Simulation summary

compound	case	functional	remark	result
oxygen-vacancy–fluorine complex near the interface of an amorphous HfO2 film on amorphous Al2O3	depth in a-HfO2 = 5.5 Å, relative to interface 1	HISS	one site in one model; a lower structure may be missing; includes a wider rearrangement of the stack; not checked against measurements	passivation energy with respect to molecular F2 for E_F at midgap of amorphous HfO2 (exothermic < 0) -4.53 eV; passivation reaction energy at the midgap Fermi level of amorphous HfO2, HF consumed and 1/2 H2 formed (negative if exothermic) -1.49 eV
V_O + F near the Al2O3/Al0.25Ga0.75N(0001) interface	interface 2 between Al0.25Ga0.75N (N face, (000-1)) and amorphous Al2O3, 1.1 Å into the Al2O3	HSE	one site in one model; the defect moves or rebonds away from this site; not checked against measurements	passivation energy referenced to molecular F2 (negative = exothermic, E_F at mid-gap of Al0.25Ga0.75N) -5.96 eV; HF-based passivation reaction energy with 1/2 H2 by-product (negative if exothermic), Fermi energy at mid-gap of Al0.25Ga0.75N -3.05 eV
an O vacancy with added F near the interface of amorphous Al2O3 on amorphous SiO2	5.2 Å into the amorphous Al2O3 from interface 1	r²SCAN	one site in one model; a nearby site is lower; a lower state of another sort isn't counted; includes a wider rearrangement of the stack; a lower structure may be missing; not checked against measurements	passivation energy with respect to molecular F2 for E_F at midgap of amorphous Al2O3 (exothermic < 0) -5.38 eV; passivation reaction energy at the midgap Fermi level of amorphous Al2O3, HF consumed and 1/2 H2 formed (negative if exothermic) -2.57 eV
O vacancy with added F near the interface of SiO2 on the polar faces of 4H-SiC	0.7 Å inside the amorphous SiO2 layer from interface 2, which it forms with the C face ((000-1)) of 4H-SiC	r²SCAN	one site in one model; its depth differs with its charge; not checked against measurements	passivation energy (negative if exothermic) relative to molecular F2, for E_F at the 4H-SiC mid-gap -4.08 eV; reaction energy of passivation by HF with 1/2 H2 released (negative if exothermic), E_F at mid-gap of 4H-SiC -1.27 eV
Se vacancy with added 2 F near the interface of amorphous Al2O3 on monolayer WSe2	1L-WSe2 side of interface 1, defect-interface separation 1.6 Å	HSE06+D3(BJ)	one site in one model; includes a wider rearrangement of the stack; not checked against measurements	passivation energy relative to molecular F2, E_F at mid-gap of single-layer WSe2, negative when exothermic -7.67 eV; passivation reaction energy (negative if exothermic) from 2 HF, releasing H2 (Fermi level at mid-gap of monolayer WSe2) -1.86 eV
V_O + 2F defect close to the Si4O5N2/Si(001) interface	0.6 Å from interface 2 on the Si side	HSE	one site in one model; a nearby site is lower; a lower state of another sort isn't counted; not checked against measurements	ΔE_rxn for passivation (ref. molecular F2, E_F at Si midgap, neg. = exothermic) -7.32 eV; passivation reaction energy (negative if exothermic) from 2 HF, releasing H2 (Fermi level at mid-gap of Si) -1.51 eV
an N vacancy with added F near the interface of Si3N4 on the polar faces of GaN	3.9 Å into the GaN from interface 1, the Ga face, (0001), of GaN against Si3N4	HISS	one site in one model; not checked against measurements	passivation energy referenced to molecular F2 (negative = exothermic, E_F at mid-gap of GaN) -4.64 eV; HF-based passivation reaction energy with 1/2 H2 by-product (negative if exothermic), Fermi energy at mid-gap of GaN -1.60 eV
aluminum on the gallium site with added fluorine near the interface of a-HfO2 on a-InGaZnO4	depth in a-InGaZnO4 = 1.0 Å, relative to interface 1	HISS	one site in one model; the passivant doesn't stay bonded at the defect; includes a wider rearrangement of the stack; not checked against measurements	passivation energy with respect to molecular F2 for E_F at midgap of amorphous InGaZnO4 (exothermic < 0) -2.64 eV; passivation reaction energy at the midgap Fermi level of amorphous InGaZnO4, HF consumed and 1/2 H2 formed (negative if exothermic) 0.41 eV
Ge dangling bond with three O back-bonds plus an added F atom near the interface between GeO2 and Ge(111)	depth in a-GeO2 = 5.9 Å, relative to interface 2	r²SCAN	one site in one model; its depth differs with its charge; the site was built around H, so may be tight; a lower structure may be missing; not checked against measurements	ΔE_rxn for passivation (ref. molecular F2, E_F at Ge midgap, neg. = exothermic) -4.46 eV; reaction energy ΔE of defect + HF → passivated defect + 1/2 H2 (Fermi level at Ge midgap, negative when exothermic) -1.64 eV
Si dangling bond with three O back-bonds plus an added F atom near the interface between SiO2 and Si(111)	depth in a-SiO2 = 4.8 Å, relative to interface 2	r²SCAN	one site in one model; the site was built around H, so may be tight; a lower structure may be missing; not checked against measurements	ΔE_rxn for passivation (ref. molecular F2, E_F at Si midgap, neg. = exothermic) -6.26 eV; reaction energy ΔE of defect + HF → passivated defect + 1/2 H2 (Fermi level at Si midgap, negative when exothermic) -3.44 eV